Computed values

Crystal & Space group & Case & Functional & Remark & Magnetic moment per atom [μ_B/atom] & experimental value \\
\hline
iron(II) fluoride & P4$_2$/mnm & fixed CoF$_2$ cell & PBEsol & - & 1.33 & FeF2 (amorphous): saturation moment per atom = 1.3 μB (film, approximate; saturated at high field, below 21 K, magnetization) \\
NiMnBa$_2$O$_6$ & P4/mmm & - & revPBE & - & 0.41 & - \\
CrW$_2$O$_9$ & Cmmm & fixed W$_2$MoO$_9$ cell & vdW-DF2 & - & 0.01 & - \\
NdZn$_2$Si$_2$ & I4/mmm, tetragonal & - & PBEsol & - & 0.72 & - \\
NaKNiF4 & I4mm & +1.2% biaxial strain in the (001) plane & LDA+U & - & 0.29 & - \\
ReW$_2$TaS$_8$ & P$\bar{6}$m2 & - & TPSS & - & 0.05 & - \\
Fe$_2$KS$_6$ & Fd$\bar{3}$m & - & PBE & not the ground state & 0.45 & - \\
Ni$_6$FeMn & P4/mmm & -1.2% biaxial strain parallel to (110) & PBE & - & 1.26 & - \\